First-principles data

Formula, Symmetry, Case, Functional, Remark, Result
monoclinic ZrO2, P21/c, "Ta on Zr's site next to a vacancy of O, charge -3, on the O site with 3 Zr at 2.05 to 2.16 Å, atom: Ta with 4 O at 2.03 to 2.17 Å and 2 Zr at 2.77 to 2.83 Å, part of the defect", r2SCAN, -, Bader charge of Ta (ground state) 1.22 e
"bare θ-TaN(0001), ending in Ta", -, "surface Ta atom (bonded to H and 3 N, and to 2 C and S of the adsorbate; 0.1 Å above the adsorbate-free surface's top heavy atom) beside reacted EtSH (split into C2H5 (on Ta), S (on Ta) and H (on Ta)), at a coverage of 1.12/nm²", r2SCAN on r2SCAN+rVV10 geometries, "the surface is metastable, as it has a lower form; other products may be lower", "Bader charge of Ta (ground state) 1.14 e; Bader charge of Ta (with the core hole, counting its charge) 0.62 e"
bare Ta(110) surface, -, "surface Ta atom (bonded to H and 10 Ta; level with the adsorbate-free surface's top heavy atom; one of 3 alike) beside reacted GeH4 (split into GeH (on Ta) and 3 × H (on Ta)), at a coverage of 0.81/nm²", r2SCAN on r2SCAN+rVV10 geometries, other products may be lower, "Bader charge of Ta (ground state) 0.06 e; Bader charge of Ta (with the core hole, counting its charge) -0.63 e; range of the initial-state Ta 4f7/2 shifts over the like atoms (highest less lowest) 0.14 eV"
MoN, Pnma, "Ta migration by the vacancy mechanism, on Mo's site, paired with a vacancy of Mo, axes b < c < a", r2SCAN, -, Bader charge of Ta (in the lowest state) 2.18 e; magnetic moment of Ta (in the lowest state) 0 μB; relaxation volume (in the lowest state) -3.5 Å³; shortest Ta-N distance (in the lowest state) 2.09 Å; shortest Ta-Mo distance (in the lowest state) 2.66 Å